DFT results

transition-state theory on RPBE//r²SCAN+rVV10 gives the etch step (*Si)2(*SiH)SiF + HCl(g) → (*Si)(*SiH)SiClF + *SiH (HCl breaking the Si-Si back bond) on Si(100)-(2×1), with one H on each dimer atom (1.18 nm² cell) (remark: r2SCAN+rVV10 missed its lab check on barriers) a base-10 logarithm of the forward rate per unoccupied site in s⁻¹, from the gas at 1 Torr, 25 °C of -24.8, a base-10 logarithm of the forward rate per unoccupied site in s⁻¹, from the gas at 1 Torr, 250 °C of -12.8 and a base-10 logarithm of the forward rate per unoccupied site in s⁻¹, from the gas at 1 Torr, 600 °C of -6.3.